First-principles data

formula; symmetry; system; method; remark; result
TiC; Fm-3m; He trapped at a vacancy of C, He next to 6 Ti and 12 C; RPBE on rescaled r²SCAN geometries; not checked against measurements; "interstitial He–vacancy binding energy without zero-point correction (positive = attractive) 2.54 eV; He–vacancy binding energy (relative to interstitial He, positive for attraction, with r2SCAN ZPE correction) 2.56 eV"
WSi2; I4/mmm; V_W–He complex, helium with 10 Si and 4 W in its coordination shell; PBEsol on rescaled r²SCAN geometries; not checked against measurements; "interstitial He–vacancy binding energy without zero-point correction (positive = attractive) 4.20 eV; He–vacancy binding energy (relative to interstitial He, positive for attraction, with r2SCAN ZPE correction) 4.24 eV"
TaC; Fm-3m; V_Ta–He complex, He at a site neighboring 6 C; RPBE on rescaled r²SCAN geometries; not checked against measurements; "interstitial He–vacancy binding energy without zero-point correction (positive = attractive) 4.90 eV; He–vacancy binding energy (relative to interstitial He, positive for attraction, with r2SCAN ZPE correction) 4.94 eV"
Ti2N; P42/mnm; V_Ti–He complex, He at a site neighboring 3 N; r2SCAN; not checked against measurements; "interstitial He–vacancy binding energy without zero-point correction (positive = attractive) 1.91 eV; E_bind(He_i–vacancy) incl. ZPE (attraction positive) 1.90 eV"